According to Meep, on r²SCAN, HfTa7Ge8As7Se (P4mm) has a wire-grid extinction ratio (ER) at λ = 365 nm of 58.4 dB and a transmission of the wire grid at 365 nm of 58 %.
At the Meep, on r²SCAN level, SrIn2As2 (P63/mmc) shows a wire-grid extinction ratio (ER) at λ = 365 nm of 54.5 dB and a transmission of the wire grid at 365 nm of 59 %.